Computed values

Within r²SCAN-D4//ωB97X-D3(BJ), the gas-phase dissociative ionization e⁻ + Ir(hfac)(C2H4)2 → Ir(C2H4)2 + hfac⁺ (rearranged) + 2 e⁻ (hfac: hexafluoroacetylacetonato) (remark: not checked against measurements) is found to have a thermochemical threshold at 0 K of 14.21 eV.

Within rev-vdW-DF2//r²SCAN+rVV10, AlMe3 adsorbed on bare GaN(10-10) (coverage 1.01 per nm², intact) (remark: not checked against measurements; partly dissociated, with a bond stretched by over 18%; at best metastable, as a reacted form is lower in r2SCAN+rVV10) is found to have an energy of adsorption from one-half of an isolated hexamethyldialuminum molecule of -1.71 eV.

Within r²SCAN+rVV10, polar orthorhombic (Pca21) Hf0.5Zr0.5O2 with Sc on 12.5% of the cation sites and compensating vacancies on 3.12% of the O sites ((001) film at 0% biaxial strain, one quasi-random Hf14Zr14Sc4O62 cell, single domain, axis 1 the long one and 3 along the polarization as counted from fluorite) (remark: functionals disagree widely) is found to have a clamped-ion term e33^(0) of 0.51 C/m2 and an e33^int of -0.97 C/m2.

cyclo[CCHCHCHCHCH](ads) → cyclo[CCCHCHCHCH](ads) + H(ads) over Al-terminated Al3Ti (110) was studied in RPBE//rev-vdW-DF2 (remark: not checked against measurements), where its ΔEr (each adsorbed species calculated separately) equals 0.74 eV.

Within rev-vdW-DF2, Al(C2H5)(acac) adsorbed on Al-terminated RuAl(100) (acac: acetylacetonate) is found to have a shortest bond from adsorbate Al to surface Al of 2.61 Å, a shortest Al–Ru bond length between adsorbate and surface of 2.71 Å, a shortest C–Al bond length between adsorbate and surface of 2.20 Å, a shortest O–Al bond length between adsorbate and surface of 1.86 Å, an Al-C bond length of the adsorbed species of 1.98 Å and a maximum C–C bond distance in the adsorbate of 1.54 Å.

An O atom (neighbours Zn at 1.93 Å (which has 4 O), Ga at 1.96 Å (6 O), In at 2.16 Å (4 O), Ga at 2.24 Å (5 O); 4.01 Å from the defect) at an O vacancy holding one H (charge 0; as H on metal; the missing O was bonded to 2 In, 1 Ga and 1 Zn; nearest metals Zn at 2.1 Å, In at 2.2 Å, In at 2.2 Å, Ga at 2.2 Å and Zn at 3.4 Å) in amorphous mixed oxide of indium, gallium and zinc in the atomic proportions 2:1:3 was studied in DFT-r2SCAN (remark: a learned potential made the glass; this form is never the stable one in HSE06), where its s-channel spin population in the atom's projector augmented-wave sphere equals 0.003 electrons and its p-electron spin moment of the atom within its PAW sphere equals 0.084 electrons.

HfCl4 adsorbed on a full inhibitor layer of diethyl sulfide (bound by Et2S → C2H5S* + C2H5*; 2.7 per nm²), less one molecule per cell, on pristine W(110) (in-plane cell area 1.48 nm², pressure of the gas 10 Pa) was studied in transition-state theory on rev-vdW-DF2//r²SCAN+rVV10 (remark: not checked against measurements; with estimated vibrations), where its log₁₀ of the equilibrium fractional surface coverage of the undissociated molecule at 250 °C, reactions excluded equals 0.0.

Within harmonic transition-state theory on RPBE//rev-vdW-DF2, the reaction Al(hfac)I* → AlI* + hfac* on Al-terminated θ-CuAl2(001) (hfac: hexafluoroacetylacetonate) (remark: the surface itself rearranges; the saddle has no imaginary mode on a rigid slab) is found to have a log10 of the reverse rate coefficient in s⁻¹ per surface site at 300 °C, for unit coverages of the reacting species of 7.3.

Within PBEsol on r²SCAN+rVV10 geometries, bulk polar orthorhombic (Pca21) ZrO2 (remark: not checked against measurements) is found to have an energy above the bulk monoclinic (P21/c) polymorph of 52.3 meV per cation.

Within PBEsol + Landauer transport, the Σ5 (430)/(100)[001] asymmetric tilt grain boundary in rock-salt TiN (remark: the same calculation in r2SCAN missed its lab check on pure metals' clean boundaries) is found to have a resistance–area product (RA) of 1.69 fΩ m², an average electron reflection coefficient, incident from the (430) grain of 68.5 %, an average electron reflection coefficient, incident from the (100) grain of 64.9 % and an area-normalized Landauer conductance of 0.3940 ×10¹⁵ S/m².

Within ωB97X-D3(BJ), gaseous InMeF⁻ (singlet, anion of: fluoro(methyl)indium) is found to have an interatomic distance d(In-C) of 2.278 Å, an interatomic distance d(In-F) of 2.096 Å and an angle subtended at In by C and F of 93 deg.

wurtzite GaN with Ca on 16.7% of the cation sites and Ti on 16.7% of the cation sites ((0001) film at 0% biaxial strain, one quasi-random Ga32Ca8Ti8N48 cell, single domain) was studied in r²SCAN+rVV10 (remark: this method missed its lab check), where its d33,f (clamped film, out-of-plane) equals 4.81 pm/V.

Within LAK + defect scattering theory, the C_Si defect in calcium disilicide in #166 (6c Si position, closest atom Si at 2.38 Å) (remark: not checked against measurements) is found to have an average residual resistivity per at.% over crystal directions, dilute limit of 53.0 μΩ cm per at.%.

Within RPBE, the Σ53 (950)[001] symmetric tilt grain boundary in fcc Cu (remark: not checked against measurements) is found to have a work of separation of 2.00 J m-2.

Within HSE06-D3(BJ)//r²SCAN+rVV10, bis(tert-butylimido)bis(dimethylamido)molybdenum adsorbed on a full inhibitor layer of butylphosphonic acid (bound by BuPO3H2 + OH* → PC4H10O3* + H2O; 3.4 per nm²), less one molecule per cell, on amorphous SiO2 with 4.1 OH/nm² (cell footprint 1.45 nm²) (remark: not checked against measurements; one patch of a glass that a learned potential made; the slab has a lower form) is found to have an adsorption energy for molecular (undissociated) adsorption, negative if favourable of -1.08 eV.

the gas-phase ion-pair formation e⁻ + MoMeCl2 → MoCl2⁻ + CH3⁺ + e⁻ was studied in CCSD(T)//ωB97X-D3(BJ) (remark: not checked against measurements), where its thermochemical threshold at 0 K equals 9.82 eV.

gaseous MnMe2⁺ (quintet, cation of: dimethylmanganese) was studied in ωB97X-D3(BJ), where its manganese–carbon distance (centre to ligand) equals 1.972 Å and its θ(C–Mn–C) equals 98 deg.

Within DFT-r2SCAN, an O atom (neighbours Ga at 1.85 Å (which has 4 O), Zn at 2.10 Å (4 O), Zn at 2.14 Å (5 O), In at 2.22 Å (4 O); 2.32 Å from the defect) at an O vacancy (charge 0; the missing O was bonded to 2 In, 1 Ga and 1 Zn; nearest metals In at 2.0 Å, In at 2.1 Å, Ga at 2.4 Å, Zn at 2.4 Å and In at 3.2 Å) in amorphous InGaZnO4 (remark: such values missed their lab check; a learned potential made the glass) is found to have a C_Q(¹⁷O) of -2.99 MHz and an asymmetry parameter of the nuclear quadrupole interaction of 0.43.

Ir2LaGe2 in #129 (r2SCAN-relaxed structure) was studied in r²SCAN+SOC + Boltzmann transport with a constant mean free path (remark: the same calculation in r2SCAN missed its lab check; so anisotropic that a polycrystal's value can lie far from the mean), where its nH(295 K) from the magnitude of the mean Hall coefficient equals 3.12 ×10²² cm⁻³ and its Hall-effect mobility at 295 K per nm of carrier mean free path equals 1.16 cm²/Vs.

Within a collision-limit estimate on r²SCAN-D4//PBE0-D3(BJ), the gas-phase reaction [Sc(OH)3]2 → 2 Sc(OH)3 (remark: not checked against measurements) is found to have an upper-bound log10 k(p→∞) at 200 °C, with k in s⁻¹ of -10.1, an upper-bound log10 k(p→∞) at 300 °C, with k in s⁻¹ of -5.0 and an upper-bound log10 k(p→∞) at 400 °C, with k in s⁻¹ of -1.5.

the aqueous cleavage of the Si-Si bond of SiHF-Si on an edge of a ten-atom cage cut from silicon and capped with H, as on a (100) face (a cluster model of silicon) by water (3 further explicit waters, in pure water, associative path) was studied in ωB97M-V/SMD//B3LYP-D4 (remark: this method missed its lab check), where its in vacuo electronic energy contribution to the free energy of activation at 25 °C equals 80.6 kJ mol⁻¹, its ΔΔG‡_solv (continuum model, 25 °C) equals -52.9 kJ mol⁻¹, its zero-point energy contribution to the Gibbs free energy of activation at 25 °C equals 1.2 kJ mol⁻¹, its thermal enthalpy term ΔH‡_therm of the Gibbs energy of activation at 25 °C equals 0.3 kJ mol⁻¹ and its −TΔS contribution to ΔG‡ at 25 °C equals 43.7 kJ mol⁻¹.

Within HSE06-D3(BJ) on r²SCAN+rVV10 geometries, a parallel bilayer of HfSe2 on ZrSe2 in AbC CaB stacking (stacking sequence read from the bottom up, capital letters denote anions, lattice-matched by strain) (remark: not checked against measurements) is found to have a ΔV (top vacuum − bottom vacuum) of 30.3 mV.

Within HSE06-D3(BJ)//r²SCAN+rVV10, the reaction O-[C4H12NSi]* + HfCl4 → O-HfCl3* + [C4H12NSi]Cl at a full inhibitor layer of bis(dimethylamino)dimethylsilane (bound by SiMe2(NMe2)2 + H* → SiC4H12N* + C2H7N; 1.7 per nm²) on amorphous HfO2 with 6.7 OH/nm² (cell footprint 1.19 nm²) (remark: not checked against measurements; an unconfirmed saddle; one patch of a glass that a learned potential made) is found to have a transition-state level, with the zero of energy at the separated reactants of 0.80 eV and an energy barrier with respect to the adsorbed state of 3.25 eV.

an isolated neutral Ru–Bi atom pair (lowest-energy state found, classical scattering from the repulsive branch, as a function of c.m. collision energy) was studied in scalar-relativistic ωB97M-V (remark: not checked against measurements), where its momentum transfer cross-section σmt at a collision energy of 100 eV equals 5.79 Å², its momentum transfer cross-section σmt at a collision energy of 300 eV equals 3.77 Å², its momentum transfer cross-section σmt at a collision energy of 1000 eV equals 2.15 Å² and its momentum transfer cross-section σmt at a collision energy of 3000 eV equals 1.21 Å².

Within HSE06+rVV10 on r²SCAN+rVV10 geometries, one Ru atom on free-standing graphene with a six-atom hole (one ring) whose 6 rim atoms are replaced by N (remark: the same calculation in r2SCAN+rVV10 missed its lab check) is found to have a −ΔE_ads at the most stable site, relative to the free atom of 4.27 eV and a lowest-energy-site energy with respect to an adatom on the pristine monolayer of -2.91 eV.

Within rev-vdW-DF2, the elementary step CH2CO* + * → CH2C* + O* on Ni(111) (remark: this method missed its lab check) is found to have an activation energy from the adsorbed reactant of 1.03 eV and a transition-state energy relative to the gas-phase reactant of -0.38 eV.

Within r²SCAN on HSE06 geometries, the F_C defect in diamond (carbon) (charge -2, spin 1/2, about Cs symmetry, nucleus: C with 4 C at 1.48 to 1.56 Å, 1.48 Å from the atom with the most spin, mean of 2 alike) is found to have a Voronoi spin population of the atom of -0.009 electrons.

Within r²SCAN+rVV10, TMCS adsorbed on a bare RuO2(110) surface (molecularly adsorbed at 0.85 per nm²) (remark: this method missed its lab check; the slab's magnetism is unchecked; the slab's magnetism is probably much exaggerated; at best metastable, as a reacted form is lower in r2SCAN+rVV10) is found to have an energy of adsorption, negative when adsorption is favorable of -1.44 eV.

An In atom (neighbours O at 2.06, 2.08, 2.09, 2.09 and 2.38 Å; nearest metal In at 3.11 Å; 2.36 Å from the defect) at an O vacancy (charge +2; the missing O was bonded to 4 In; nearest metals In at 2.1 Å, In at 2.4 Å, In at 2.6 Å, In at 2.6 Å and Zn at 3.4 Å) in amorphous In-Ga-Zn oxide (In:Ga:Zn = 10:1:1) was studied in DFT-r2SCAN (remark: such values missed their lab check, which had only other elements; a learned potential made the glass), where its ¹¹⁵In NQCC (C_Q) equals 133 MHz and its asymmetry parameter of the nuclear quadrupole interaction equals 0.47.

Within r²SCAN-D4//ωB97X-D3(BJ), the gas-phase dissociative electron attachment e⁻ + MoCl3(NCMe) → MoCl2(NCMe)⁻ + Cl (NCMe: acetonitrile) (remark: not checked against measurements; a ground state's spin is unsure) is found to have a thermochemical threshold at 0 K of 1.37 eV.

A Ga atom (bonded to 4 O; 3.29 Å from the defect) at interstitial H (charge -1; as H on metal; nearest metals Ga at 1.8 Å, In at 1.8 Å, In at 2.9 Å, Ga at 3.0 Å and Ga at 3.3 Å) in amorphous In-Ga-O with In:Ga = 2:1 was studied in LAK on r²SCAN geometries (remark: such values missed their lab check; a learned potential made the glass; usually not the lowest form at this charge), where its C_Q (e²qQ/h) of ⁷¹Ga equals 22.4 MHz.

wurtzite AlN doped with 16.7% B on the cation sites ((0001) thin film under +2% biaxial strain, one quasirandom Al40B8N48 supercell) was studied in r²SCAN+rVV10 (remark: this method missed its lab check), where its optical dielectric constant normal to the c-axis equals 4.40 and its high-frequency relative permittivity ε∞ along c equals 4.51.